First-principles data

1T-NiTe<sub>2</sub> by DFT (r2SCAN) => modulus of rigidity (G) 20 GPa, E-modulus 53 GPa
NbMoTe<sub>3</sub>I (C2/m, no. 12) by r2SCAN+rVV10 => modulus of rigidity (G) 17 GPa, E-modulus 44 GPa